Simulation summary

Within HSE, Cd3S2Se (space group #9) is found to have a volume per atom of 27 Å^3/atom.
The (100) face of Ge2IrPd (space group #31) (5.4 Å film) was studied in HSE, where its electronic DOS in a window of about ±0.2 eV centered on the Fermi energy equals 0.290 states/eV per atom.
The (101) face of scheelite GeO4Zr (13.3 Å film) was studied in GGA-PBEsol, where its VBM depth below vacuum equals 6.1 eV.
Within r2SCAN+SOC, the point defect As_Ge in GeTiV (space group #129) (1 in 8) is found to have an electronic DOS in a window of about ±0.4 eV centered on the Fermi energy of 0.540 states/eV per atom.
The (11-20) face of ordered Mg0.2Cd0.2Zn0.6Te (space group #160) (4.4 Å film) was studied in AM05 (remark: doubtful: it includes the strain energy of another functional's geometry), where its specific surface energy equals 0.2 J/m2.
A neutral Al vacancy in In3AlN2P2 (space group Amm2) (32-atom cell, from the pure elements) was studied in vdW-DF3-opt1 (remark: doubtful: it includes the strain energy of another functional's geometry), where its defect formation enthalpy ΔH_f equals 3.4 eV.
CdAl4As4S (space group Cm) was studied in MS0, where its strong optical absorption onset E_onset at 10 μm⁻¹ equals 3.360 eV, its spectral reflectance at 589 nm equals 24.97 %, its refractive index at 589 nm equals 2.998, its absorption index k at 589 nm equals 0.002, its refractive index at 193 nm equals 1.715 and its absorption index k at 193 nm equals 2.532.
The point defect Zn_Ni (next to 6 Co and 6 Ni) in Co3Cu4Ni3 (space group #156) (16.7% Zn) was studied in r2SCAN+rVV10, where its electronic DOS in a window of about ±0.4 eV centered on the Fermi energy equals 0.676 states/eV per atom, its spin polarization near the Fermi level equals -52.43 %, its net μ_spin per cell equals 13.27 Bohr magnetons and its max. atomic spin moment m_s equals 1.980 Bohr magnetons.
The (001) face of MoTa3W (space group #12) (11.1 Å film) was studied in r2SCAN+SOC (remark: doubtful: it includes the strain energy of another functional's geometry), where its specific surface energy equals 3.6 J/m2.
The (11-20) face of AcNaPo2 (space group #166) (9.6 Å film) was studied in HSE03, where its VBM depth below vacuum equals 4.7 eV.
The (100) face of AuIrTi (space group #12) (8.7 Å film) was studied in r²SCAN, where its E_vac − E_F equals 4.8 eV.
The point defect Si_Al (4-fold site) in Al5Ba3SnSr2 (space group #187) (1 in 20) was studied in GGA-PBEsol, where its electronic DOS in a window of about ±0.4 eV centered on the Fermi energy equals 0.477 states/eV per atom.
Within GGA-PBEsol, CoPdNi4 (space group P3m1) is found to have a polycrystalline transverse sound velocity of 3.203 km s⁻¹ and a Debye temperature from elastic constants of 475.7 K.
W substituting for V in ZrVRh6 (space group P4/mmm) (1 in 4) was studied in GGA-PBEsol, where its ΔE_sub equals 0.2 eV.
A neutral Pd vacancy in Ba2YPdO6 (space group Fm-3m) (40-atom cell, from the pure elements) was studied in HSE (remark: doubtful: it includes the strain energy of another functional's geometry), where its defect formation enthalpy ΔH_f equals 11.1 eV.
Sr8Bi3SbO2 (space group Amm2) was studied in GGA-PBEsol, where its m_h* (harmonic average over directions) equals 0.205 m_e.
The point defect Cl_S (site 2 of 3) in S3SeSnTa (space group #156) (1 in 12) was studied in r2SCAN+D3(BJ), where its electronic DOS in a window of about ±0.4 eV centered on the Fermi energy equals 0.410 states/eV per atom.
The (110) face of Pt4Rh4V (space group #139) (11.5 Å film) was studied in HSE, where its electronic DOS in a window of about ±0.2 eV centered on the Fermi energy equals 0.657 states/eV per atom.
The (010) face of MoN2Zr (space group #62) (7.6 Å film) was studied in vdW-DF3-opt2, where its computed band gap equals 0.0 eV.
Within r²SCAN, the (110) face of Al4CuNi2Pt (space group #99) (10.3 Å film) is found to have an electronic DOS in a window of about ±0.2 eV centered on the Fermi energy of 0.356 states/eV per atom.
Within GGA-PBEsol, the (100) face of FePdRh (space group #129) (6.7 Å film) is found to have a net magnetization of 1.2 Bohr magnetons per atom.
Al4Cu3La2Pd (space group #21) was studied in GGA-PBEsol, where its electronic DOS in a window of about ±0.4 eV centered on the Fermi energy equals 0.670 states/eV per atom.
Within HSE, the (100) face of ordered Cd0.2Zn0.8Se0.2Te0.8 (space group #44) (6.4 Å film) is found to have a specific surface energy of 0.3 J/m2.
Within r²SCAN, the (100) surface of Y2CuSe (space group Cmcm) (15.4 Å film) is found to have an E_vac − E_F of 2.9 eV.